{"compound": "triclinic Ag3 C2 O6(110) surface", "space_group": "P-1, #2", "method": "r²SCAN", "electron work function [eV]": 5.38}
{"compound": "alpha-zirconium diantimonide(211) surface", "method": "r²SCAN", "electron work function [eV]": 4.30}
{"compound": "NdMg2Ag", "space_group": "Fm-3m", "system": "(310) surface", "method": "r²SCAN", "electron work function [eV]": 3.20}
{"compound": "tetragonal N2 Ta1 Ti1(100) surface", "space_group": "P4/mmm, #123", "method": "r2SCAN+rVV10", "electron work function [eV]": 3.13}
{"compound": "rhombohedral Ir3 La1(0001) surface", "space_group": "R-3m, #166", "method": "r²SCAN", "electron work function [eV]": 2.68}
{"compound": "orthorhombic Si1 Ta1 Ti1(012) surface", "space_group": "Fddd, #70", "method": "r²SCAN", "electron work function [eV]": 4.09}
{"compound": "monoclinic Co1 Sb1 Se1(10-1) surface", "space_group": "P2/m, #10", "method": "r²SCAN", "electron work function [eV]": 4.67}
{"compound": "tetragonal Lu1 Pt8(411) surface", "space_group": "I4/mmm, #139", "method": "r²SCAN", "electron work function [eV]": 5.06}